tetragonal SnSi4Ge5 (I-4), uniaxially strained by +2% along [100] by r2SCAN meta-GGA => orientationally averaged effective hole mass (harmonic average) 0.135 m0, strain-induced change in total energy 3.205 meV/atom, uniaxial stress σ (positive in tension) 2.378 GPa
rhombohedral K2ClBr (R-3m), biaxial ε∥ = -0.5%, (0001) plane by AM05 => orientationally averaged effective hole mass (harmonic average) 1.786 m0, strain-induced change in total energy 0.123 meV/atom, average in-plane stress (tensile positive) -0.119 GPa
orthorhombic Hf2PbBaO6 (Amm2) by GGA-PBEsol (remark: doubtful) => orientationally averaged effective hole mass (harmonic average) 1.601 m0
rhombohedral TiHfPb2O6 (R3m) by PBE+U => orientationally averaged effective hole mass (harmonic average) 0.680 m0, ΔE relative to Imm2 -0.55 meV/atom
orthorhombic Ge2Si (Imma), shear strain of +0.75% between the [001] and [100] directions by GGA-PBEsol => orientationally averaged effective hole mass (harmonic average) 0.112 m0, strain-induced change in total energy 0.253 meV/atom, shear stress 0.496 GPa
trigonal Zn2CdMgO4 (P3m1) by GGA-PBE => orientationally averaged effective hole mass (harmonic average) 0.517 m0
tetragonal Ag2NaSbS4 (I-42m) by GGA-PBE (remark: doubtful) => orientationally averaged effective hole mass (harmonic average) 0.821 m0
3C-SiC, uniaxially strained by +0.75% along [110] by r2SCAN meta-GGA => orientationally averaged effective hole mass (harmonic average) 0.455 m0; vs experimental value: unstrained SiC (3C, F-43m): hole mass = 0.45 m_e
tetragonal Sn2Pb3Se2Te3 (I4mm), uniaxially strained by -3% along [110] by GGA-PBE (remark: doubtful: the gap is so narrow that the bands may be inverted) => orientationally averaged effective hole mass (harmonic average) 0.221 m0
Al2SnO5 (Cmcm), +0.8% biaxial strain in the (001) plane by GGA-PBEsol (remark: doubtful) => orientationally averaged effective hole mass (harmonic average) 1.373 m0
hexagonal Hg3AsSe4I (P63mc), under 1.5 GPa pressure by GGA-PBEsol => orientationally averaged effective hole mass (harmonic average) 0.953 m0
cubic ZrSrO3 (Pm-3m), cell parameters taken from SrTiO3 by LAK (remark: doubtful) => orientationally averaged effective hole mass (harmonic average) 0.575 m0
monoclinic SrSeS (Cc) by r2SCAN meta-GGA (remark: doubtful) => orientationally averaged effective hole mass (harmonic average) 1.153 m0
orthorhombic Mg3Se2S (Cmc21) by GGA-PBEsol => orientationally averaged effective hole mass (harmonic average) 0.553 m0
NaInO2 (R-3m), +2% uniaxial strain along [11-20] by GGA-PBEsol (remark: doubtful) => orientationally averaged effective hole mass (harmonic average) 1.585 m0
Föppl-structure LiO by DFT-LDA => orientationally averaged effective hole mass (harmonic average) 2.640 m0